Simulation summary

formula & symmetry & case & measured & method & remark & result \\
\hline
Ca3Ga2Ge3O12 & Ia-3d & - & - & r2SCAN & - & theoretical smallest direct band-gap energy E$_{g}$,dir 3.96 eV \\
MoO$_{6}$V$_{3}$ & No. 146 & start: r²SCAN+U & - & spin-polarised G0W0@r²SCAN+U (with PBEsol+U's spin-orbit coupling added) & - & r²SCAN+U-based G₀W₀ fundamental gap including spin–orbit interaction 1.15 eV; spin splitting of the conduction band edge (G0W0 on r2SCAN+U with SOC) 0.00 eV; onset of empty d states above the conduction band bottom in r2SCAN+U-based G0W0 with spin-orbit interaction 0.00 eV \\
AlCNSi & No. 156 & - & - & HSE06 & - & theoretical smallest direct band-gap energy E$_{g}$,dir 5.41 eV; mass per unit volume 3.25 g/cc; E$_{compound}$ − E$_{competing}$ phases 35 meV per atom \\
GeSi$_{7}$ & No. 215 & - & - & r²SCANh & - & formation energy from the elements 0.00 eV per atom \\
Tb2Fe14Ga3C2 & C2/m & - & - & r2SCAN & - & compression modulus 134 GPa \\
Ca$_{2}$IIrNi & No. 187 & - & - & r2SCAN & - & average volume per atom 24.9 A^3/atom \\
Sr3Cu4As4 & Immm & - & - & r2SCAN & - & formation energy from the elements -0.70 eV per atom \\
CuO$_{6}$V$_{2}$ & No. 2 & - & - & HSE06 & without scattering by spins & lattice contribution to the a-axis thermal conductivity at 300 K (HSE06 + BTE) 6.12 W/mK; lattice contribution to the thermal conductivity along b at 300 K (Boltzmann transport, HSE06 hybrid functional) 4.29 W/mK; κ$_{L}$ along c at 300 K (HSE06, phonon BTE) 3.87 W/mK; isotropic average of κ$_{l}$ at 300 K in the absence of isotopic disorder (HSE06 Boltzmann transport calculation) 4.49 W/mK; lattice thermal conductivity along the most conductive direction at 300 K from the Boltzmann transport equation with HSE06 6.53 W/mK \\
Na4PbO4 & P-1 & - & - & r2SCAN & - & compression modulus 50 GPa \\
Ba3Zn2P4 & C2/m & - & - & HSE06 & - & theoretical smallest direct band-gap energy E$_{g}$,dir 0.31 eV \\
CaAl4O7 & C2/c & - & density 2.9 g/cm³ & HSE06 & - & theoretical smallest direct band-gap energy E$_{g}$,dir 5.82 eV; mass per unit volume 2.89 g/cc; E$_{compound}$ − E$_{competing}$ phases -13 meV per atom \\
RhPt3Bi8 & P2/m & - & - & r²SCAN+rVV10 & - & average volume per atom 26.0 A^3/atom \\
BiLuO$_{6}$Sr$_{2}$ & No. 14 & - & - & r²SCAN+rVV10 & - & mass per unit volume 7.57 g/cc; E$_{compound}$ − E$_{competing}$ phases -60 meV per atom; E$_{coh}$ per atom 5.56 eV per atom \\
H$_{4}$Li$_{4}$Rh & No. 87 & - & - & r2SCAN & - & magnetization M 0.00 μB/atom \\
EuIr$_{2}$Si$_{2}$ (001) & No. 139 & - & - & r2SCAN & - & electron work function 2.39 eV \\
α-CsSb & P212121 & - & - & AMSET without the carriers' screening of phonons (r²SCAN's bands fitted to HSE06's, with spin-orbit coupling) & - & Fröhlich scattering fraction for holes in the impurity-free crystal at 600 K 94 %; p-type power factor anisotropy at 600 K (AMSET, best-axis peak over worst-axis value at the same doping) 10.4; peak thermoelectric power factor (PF) for holes along the most favorable axis calculated with AMSET at 600 K 15.8 μW/(cm K²); AMSET electrical conductivity at 600 K for a hole concentration of 10¹⁹ cm⁻³ 4 S/cm; AMSET carrier mobility at a p-type doping level of 10¹⁹ cm⁻³ and T = 600 K 2 cm²/(V s) \\
Sb2OS2 & P4/nmm & - & - & rev-vdW-DF2 & - & magnetization M 0.00 μB/atom \\
BeSiAsP & I212121 & (012) surface & - & r2SCAN & - & surface energy σ 1.13 J/m^2 \\
AgCu$_{4}$Sm & No. 216 & - & - & r2SCAN & - & mass per unit volume 9.36 g/cc; E$_{compound}$ − E$_{competing}$ phases -25 meV per atom; electronic density of states at the Fermi level N(E$_{F}$) 0.48 per eV per atom \\
La2O2(SO4) & C2/c & - & - & r²SCANh & - & static relative permittivity 14.0 \\
In$_{6}$O$_{7}$Si$_{2}$ & No. 147 & - & - & HSE06 & - & theoretical smallest direct band-gap energy E$_{g}$,dir 0.99 eV \\
Cs$_{2}$F$_{6}$KMo & No. 225 & - & density 4.32 g/cm³ (elpasolite, powder) & r²SCAN+U & - & mass per unit volume 4.36 g/cc; E$_{compound}$ − E$_{competing}$ phases -54 meV per atom \\
MgO$_{4}$Ru & No. 13 & bands: r2scan, kelvin: 600 & - & r²SCAN+DMFT on the frontier bands at 600 K, paramagnetic & - & paramagnetic DMFT energy gap in a low-energy model of the frontier bands 1.5 eV; screened local moment along a single axis in paramagnetic frontier-band DMFT 2 μB \\
ZrSnO4 & P2/c & (11-1) surface & - & r²SCAN+rVV10 & - & surface energy σ 1.53 J/m^2 \\
ZnSn3Nb2O9 & Cm & - & - & G0W0 with spin-orbit coupling & - & theoretical band gap E$_{g}$ 3.05 eV \\
A-site-ordered perovskite Cu$_{3}$Mn$_{4}$O$_{12}$Yb & - & - & - & r²SCAN+U & - & maximum local magnetic moment 2.85 μB; magnetic polarization J 0.67 T; absolute spin polarisation at the Fermi level 100 % \\
La$_{2}$MgO$_{4}$ (001) & No. 64 & - & - & r2SCAN & - & surface energy σ 1.11 J/m^2 \\
sulvanite-type Cu$_{3}$TaTe$_{4}$ & - & - & - & HSEsol & - & formation energy from the elements -0.37 eV per atom \\
Sr2CaSn2N2 & P21/m & - & - & linear response in PBEsol & - & EPC constant λ 0.24 \\
Ba$_{2}$InO$_{6}$Ta & No. 225 & - & - & r²SCAN, harmonic & - & minimum optical phonon frequency at q = 0 (r2SCAN, imaginary given as negative) 68 cm-1; r2SCAN maximum zone-center phonon frequency without the nonanalytic correction 817 cm-1; lowest cell-doubling phonon frequency (r2SCAN, negative if imaginary) 82 cm-1; frequency of the leading phonon instability in r²SCAN (negative, 0 if no mode is unstable) 0 cm-1; maximum phonon frequency (r2SCAN) 817 cm-1; average phonon frequency (r2SCAN) 289 cm-1 \\
D019 Fe$_{3}$Ga (21$\bar{3}$0) & No. 194 & - & - & r2SCAN & - & surface energy σ 1.96 J/m^2 \\
TlPaO3 & Pm-3m & (100) surface & - & PBEsol & may be polar & surface energy σ 1.19 J/m^2 \\